{"formula": "NbN", "sg": "#225", "case": "hydrostatic tensile loading", "xc": "r²SCAN", "remark": "in r2SCAN the structure is unstable, or nearly so, even before it's strained", "interatomic distance of the most elongated Nb-N neighbor pair at 0% average linear strain [Å]": 2.206, "interatomic distance of the most elongated Nb-N neighbor pair at 0.8% average linear strain [Å]": 2.223, "interatomic distance of the most elongated Nb-N neighbor pair at 2% average linear strain [Å]": 2.250, "interatomic distance of the most elongated Nb-N neighbor pair at 4% average linear strain [Å]": 2.294, "interatomic distance of the most elongated Nb-N neighbor pair at 6% average linear strain [Å]": 2.338, "interatomic distance of the most elongated Nb-N neighbor pair at 8% average linear strain [Å]": 2.382}